DFT results

At the r2SCAN+rVV10 level, VSiTe3 in P-1 shows a K of 22.8 GPa.
According to r²SCAN, AgSnSbS4 in Imma has a K of 61.3 GPa.
At the r2SCAN+rVV10 level, ZrSnSe3S in Pmn21 shows a K of 24.6 GPa.
According to r²SCAN, ordered In0.5Ga0.5F2 in C2/m has a K of 39.9 GPa.
According to r²SCAN, ZnHfF6 in Fm-3m has a K of 91.9 GPa.
At the r²SCAN level, YCoRu2Ga4 in R-3m shows a K of 117 GPa.
According to r²SCAN, HfNb(PO4)3 in R3c has a K of 79.5 GPa.
At the r²SCAN level, Cu4GeP10 in R3m shows a K of 57.0 GPa.
At the r2SCAN+rVV10 level, La2CoN in Immm shows a K of 48.8 GPa.
According to r²SCAN, La4YN4 in C2/m has a K of 78.3 GPa.
At the r²SCAN level, Nb3Au in Pm-3n shows a K of 191 GPa.
According to r²SCAN, Sr3Cu2O7 in I4/mmm has a K of 126 GPa.
According to r²SCAN, SrZnSn(PO4)2 in P-1 has a K of 37.8 GPa.
According to r²SCAN, Ti4AuSbN2 in P-6m2 has a K of 163 GPa.
At the r²SCAN level, Sc12Ni6Au in Im-3 shows a K of 84.0 GPa.
According to r²SCAN, V3Ni2N in P4132 has a K of 241 GPa.
At the r²SCAN level, Bi(SO3)F in P21/m shows a K of 27.2 GPa.
At the r2SCAN+rVV10 level, CuHg2GaTe4 in I-42m shows a K of 49.5 GPa.
At the r²SCAN level, Ni5In3 in Cmmm shows a K of 150 GPa.
According to r2SCAN+rVV10, MgAl2TeSe3 in P1 has a K of 37.6 GPa.
At the r²SCAN level, B19 NbPt shows a K of 227 GPa.
At the r²SCAN level, NbAsO4 in Pna21 shows a K of 64.6 GPa.
At the r²SCAN level, Al10Ge2O19 in Cmc21 shows a K of 152 GPa.
According to r²SCAN, YbRh3B2 in P6/mmm has a K of 215 GPa.
At the r²SCAN level, Yb3Cu4Ge4 in Immm shows a K of 91.0 GPa.
According to r²SCAN, SrNb2V2O11 in Cm has a K of 74.2 GPa.
At the r²SCAN level, Y15HfO24 in C2 shows a K of 151 GPa.
According to r2SCAN+rVV10, Ca3ScTe4 in Cmmm has a K of 47.0 GPa.
At the r2SCAN+rVV10 level, C10H24BrN2NaO5 in C2 shows a K of 19.4 GPa.
According to r²SCAN, Sc5Ge3C in P63/mcm has a K of 94.4 GPa.
At the r²SCAN level, Sr3AlSbO7 in I4mm shows a K of 114 GPa.
According to r²SCAN, Sc6NiRh2 in Fmmm has a K of 81.6 GPa.